First-principles data

amorphous InGaZnO4, O atom (bonded to 3 In at 2.04 to 2.10 Å), defect-free, quenched sample 4 by HSE06 on r²SCAN geometries (remark: such values missed their lab check; a learned potential made the glass) => ¹⁷O quadrupolar coupling constant C_Q 5.36 MHz